Calculated properties

Task: estimate the LAK on r2SCAN geometries result for InP (space group F-43m) doped with Si to 1.2×10²¹ cm⁻³ (6.25% substitution of P) (without spin-orbit coupling, r2SCAN+rVV10 cell size and shape kept as before doping, periodically spaced neutral dopants) (remark: not checked against measurements).
Answer: theoretical intrinsic band gap of the host material 1.598 eV